{"compound": "TaNb3O8", "space_group": "Cmmm", "system": "(010) surface, 7.0 Å film", "method": "r²SCAN", "work function [eV]": 3.81}
{"compound": "trigonal CGe₇", "space_group": "P3m1", "system": "(112̄0) facet, 5.7 Å thin film", "method": "GGA-PBEsol", "mean distance to the nearest neighbour [Å]": 2.270, "distance between the film's outermost nuclei [Å]": 4.782, "shortest distance between two atoms [Å]": 1.560}